α-quartz SiO2(0001) with 9.7 F per nm², recoil ejection of O from the surface, kick along the outward normal to the O atom, which has 2 O-Si bonds to the surface and lies 1.87 Å below the highest atom, 1.44 nm² cell at 0 K, one trajectory after a recoil of 12.62 eV
functional: r2SCAN molecular dynamics
restoring force F acting on the recoiling O atom at 4.5 fs: 6.38 eV/Å
restoring force F acting on the recoiling O atom at 9.67 fs: 7.21 eV/Å
restoring force F acting on the recoiling O atom at 16.24 fs: 4.51 eV/Å
restoring force F acting on the recoiling O atom at 25.05 fs: 2.01 eV/Å
restoring force F acting on the recoiling O atom at 34.27 fs: 1.66 eV/Å
restoring force F acting on the recoiling O atom at 48.98 fs: 1.13 eV/Å

bare α-Al2O3(1-102), recoil ejection of O from the surface, kick along the outward normal to the O atom, which has 3 O-Al bonds to the surface and is outermost, 1.22 nm² cell at 0 K, one trajectory after a recoil of 11.69 eV
functional: r2SCAN molecular dynamics
restoring force F acting on the recoiling O atom at 4.62 fs: 4.38 eV/Å
restoring force F acting on the recoiling O atom at 9.76 fs: 5.57 eV/Å
restoring force F acting on the recoiling O atom at 14.81 fs: 5.13 eV/Å
restoring force F acting on the recoiling O atom at 22.38 fs: 3.21 eV/Å
restoring force F acting on the recoiling O atom at 32.19 fs: 1.30 eV/Å
restoring force F acting on the recoiling O atom at 44.05 fs: 0.93 eV/Å

clean ($\bar{1}$11) surface of monoclinic ZrO$_2$, recoil ejection of O from the surface, kick along the outward normal to the O atom, which has 2 O-Zr bonds to the surface and is outermost, 1.33 nm² cell at 0 K, one trajectory after a recoil of 10.6 eV
functional: r2SCAN molecular dynamics
restoring force F acting on the recoiling O atom at 4.9 fs: 5.32 eV/Å
restoring force F acting on the recoiling O atom at 10.56 fs: 5.43 eV/Å
restoring force F acting on the recoiling O atom at 16.35 fs: 3.15 eV/Å
restoring force F acting on the recoiling O atom at 24.68 fs: 1.63 eV/Å
restoring force F acting on the recoiling O atom at 34.19 fs: 1.15 eV/Å
restoring force F acting on the recoiling O atom at 44.9 fs: 0.82 eV/Å